Calculated properties

crystal & symmetry & theory & ΔHf [eV/atom] \\
\hline
Co4 Cr2 Ge1 Te1 & #123 & GGA-PBE & 0.10 \\
Co1 Mg1 O3 & #148 & r²SCAN & -1.83 \\